Computed values

crystal, space group, system, theory, remark, result
Ag3 Pt1, Pm-3m, -, DFT-PBEsol, -, electronic density of states near the Fermi level (within about 0.4 eV) 0.349 states/eV per atom
F2 Mg1 Mn2 O8 P2, P1, "neutral P monovacancy (site 2 of 2), 30-atom host supercell", DFT-HSE06, doubtful, average outward breathing displacement of the defect's nearest neighbours 0.000 Å; maximum host-atom displacement 0.951 Å
Nb3 Te1, Pm-3n, "Sc at the Nb position, site fraction 1/24", DFT-HSE06, -, ΔE_sub 0.02 eV
thortveitite-type scandium pyrogermanate, -, "Ag at the Ge position, site fraction 1/6", r2SCAN+D3(BJ), -, net μ_spin per cell 1 μ_B; largest single-site spin moment (m_max) 0.591 μ_B
Ga1 La5 Se4, I4/m, "(100) face, 19.2 Å slab", r2SCAN+D4, -, work function Φ 2.48 eV
strontium zirconium selenide, Pnma, "(010) face, 7.9 Å slab", HISS, -, calculated energy band gap 2.48 eV
Cd1 Mg5 O6, Cm, -, HSE06@PBE, -, calculated energy band gap 3.65 eV
Cu2AlBSe4, I-4, -, r2SCAN+D3(BJ), -, orientationally averaged effective hole mass (harmonic average) 0.530 m0
Ca2 Ru1 Zn6, P-3m1, "(0001) face, 11.6 Å slab", HISS, -, calculated energy band gap 0.00 eV
Ge3 Si3 Ta2 W1, C2, -, DFT-PBEsol, -, heat of formation -0.33 eV/atom
silver(II) sulfate, I-4, "(100) face, 8.8 Å slab", DFT-r2SCAN, -, electronic density of states near the Fermi level (within about 0.2 eV) 0.614 states/eV per atom
Ga5 Rh2, C2/c, -, BEEF-vdW, doubtful: it includes the strain energy of another functional's geometry, heat of formation -0.42 eV/atom